Simulation summary

HSE06 hybrid DFT predicts that a complex of a Ge-for-Zr substitution and a Hf-for-Zr substitution (GeZr–HfZr) in m-zirconium oxide (charge +1, spin 1/2, about C1 symmetry, nucleus: Ge with 6 O at 1.85 to 2.15 Å, part of the defect, 2.88 Å from the atom with the most spin) (remark: the isotropic part lacks core polarization) has a ⁷³Ge principal hyperfine coupling constant of smallest magnitude of -0.29 MHz, a ⁷³Ge principal hyperfine coupling constant of intermediate magnitude of -0.43 MHz and a germanium-73 hyperfine interaction along the principal axis of strongest coupling of -0.64 MHz.
HSE06 hybrid DFT predicts that a complex of substitutional In and the vacancy (InGe–VGe) in germanium (at the measured lattice, charge -2, spin 1/2, about C2h symmetry, nucleus: Ge with 3 Ge at 2.45 to 2.50 Å and 1 In at 2.86 Å, with the most spin, mean of 4 alike) (remark: probably depends on the cell's size; sensitive to the k-mesh; the isotropic part lacks core polarization) has a ⁷³Ge principal hyperfine coupling constant of smallest magnitude of -51.7 MHz, a ⁷³Ge principal hyperfine coupling constant of intermediate magnitude of -52.1 MHz and a germanium-73 hyperfine interaction along the principal axis of strongest coupling of -68.0 MHz.
HSE06 hybrid DFT gives a complex of a Sn-for-Ge substitution and a Si-site vacancy (SnGe–VSi) in zincblende Si0.5Ge0.5 (an ordered alloy, charge +1, spin 1/2, about Cs symmetry, nucleus: Ge with 3 Si at 2.40 to 2.44 Å, 3.86 Å from the atom with the most spin, mean of 2 alike) (remark: sensitive to the k-mesh; rough, as it's sensitive to the k-mesh; the isotropic part lacks core polarization) a ⁷³Ge principal hyperfine coupling constant of smallest magnitude of -18.4 MHz, a ⁷³Ge principal hyperfine coupling constant of intermediate magnitude of -18.8 MHz and a germanium-73 hyperfine interaction along the principal axis of strongest coupling of -30.7 MHz.
HSE06 hybrid DFT gives a complex of a F-for-O substitution and an Y-for-Ge substitution (FO–YGe) in quartz-type germanium oxide (charge -1, spin 1/2, about C1 symmetry, nucleus: Ge with 3 O at 1.77 to 1.79 Å, with the most spin) (remark: this charge is never the stable one; the isotropic part lacks core polarization) a ⁷³Ge principal hyperfine coupling constant of smallest magnitude of -623 MHz, a ⁷³Ge principal hyperfine coupling constant of intermediate magnitude of -625 MHz and a germanium-73 hyperfine interaction along the principal axis of strongest coupling of -677 MHz.